Simulation summary

Calculations on MnSe2 (P-3m1, No. 164) (spins 120° spiral) with HSE06 yield a largest atomic spin magnetic moment of 3.538 μB. Experimentally, MnSe2 (cubic, Pa-3) has an ordered moment of 5 μB (for Mn, 4.2 K).
With r2SCAN, we obtain for TiIrSi (Pnma, No. 62) a calculated density of 10.27 g cm⁻³, an average distance from each atom to its closest neighbor of 2.481 Å, a unit cell dimension a of 6.258 Å, a cell length b of 3.851 Å, a lattice constant c of 7.199 Å and a mean bond length between the Ti site and its 15 nearest neighbours of 2.929 Å.
Calculations on Ir2Co8NiPt (C2, No. 5) with PBEsol yield a net magnetization of 1.18 μB/atom.
Calculations on TlLaIn2Cl6 (R3, No. 146) with PBEsol (remark: doubtful) yield a volume per atom of 34.2 Å³ per atom.
Calculations on NbAuIn (P6_3/mmc, No. 194) (on the lattice of NbAuAl) with SCAN yield a mean density of states in a window of roughly ±0.2 eV centred on EF of 0.611 states/eV per atom.
Calculations on HfMnCoSn (F-43m, No. 216) with LDA yield a mean density of states in a window of roughly ±0.2 eV centred on EF of 0.283 states/eV per atom and an average Fermi velocity of 1.654 10⁵ m/s.
Calculations on K2NaGeOF5 (I4mm, No. 107) (+1.5% biaxial strain in the (110) plane) with G0W0+BSE yield a binding energy of the first direct exciton of 1.885 eV, a photon energy of the first optically allowed exciton resonance of 5.339 eV and a RI at 589 nm (incl. excitons) of 1.474.
With LDA, we obtain for CS14 (R-3m) (remark: without LO-TO splitting) a highest-frequency Γ mode without LO–TO splitting of 1543 1/cm.
With r2SCAN+rVV10, we obtain for PtNi2Ge4 (R-3m) a mean density of states in a window of roughly ±0.2 eV centred on EF of 0.314 states/eV per atom.
With r2SCAN, we obtain for YReNi4 (F-43m) an enthalpy of formation of -0.01 eV/atom.
Calculations on SrInSn4 (Immm, No. 71) with MACE-MPA-0 (machine-learned potential) (remark: without LO-TO splitting) yield a highest-frequency Γ mode without LO–TO splitting of 126 1/cm.
Calculations on Zr4NiGaN2 (P-6m2, No. 187) with BEEF-vdW yield a mean density of states in a window of roughly ±0.2 eV centred on EF of 0.711 states/eV per atom.